Simulation summary

HSE06 + SOC run on ZnTe/In0.375Al0.625P0.25Sb0.75 on GaSb(110) finished: barrier height for holes going from the first layer to the second layer = -0.414 eV, calculated band gap Eg of the first layer = 1.953 eV, calculated band gap Eg of the second layer = 1.328 eV
r2SCAN+rVV10 run on hexagonal HfB₂(10-11) on zircon-type TbAsO₄(110) (remark: this method failed a lab check: work of separation) finished: work of separation W_sep = 2.08 J/m²